DFT results

La$_2$Cd$_2$Sb$_2$N in I4/mmm, #139 / r²SCAN / calculated band gap E$_g$ 0.00 eV
Ni$_4$PdCo in Cmmm, #65, under biaxial strain of +2.25% in the (001) plane / HISS (remark: doubtful: the cell isn't fully relaxed) / calculated band gap E$_g$ 0.00 eV
Mg2TiO4 in Pbam / DD-r2SCANH / calculated band gap E$_g$ 5.14 eV
In$_2$PdNi in P4/mmm, #123 / HSE / calculated band gap E$_g$ 0.00 eV
Cu2ZnBr4 in I-42m / DD-PBE0 / calculated band gap E$_g$ 3.47 eV
Pd$_5$Mg in Cmmm, #65, 4.5 GPa / HSE / calculated band gap E$_g$ 0.00 eV
Li$_3$Cs$_2$I$_5$ in C2/m, #12 / HSE / calculated band gap E$_g$ 5.10 eV
AuSrBaAs in F-43m, #216, with the lattice vectors of BaSrAuSb / DD-r2SCANH / calculated band gap E$_g$ 1.01 eV
GaCsGeBrCl$_5$ in P1, #1 / HSE12s / calculated band gap E$_g$ 3.89 eV
Ru$_2$C in Pnnm, #58, with the lattice vectors of Co$_2$C / HSE / calculated band gap E$_g$ 0.00 eV
AlAg$_2$AsS$_4$ in P1, #1, under biaxial strain of +2.4% in the (001) plane / LDA / calculated band gap E$_g$ 1.06 eV
Ir$_6$ZrHf$_2$Sc$_3$ in C2/m, #12 / HSE / calculated band gap E$_g$ 0.00 eV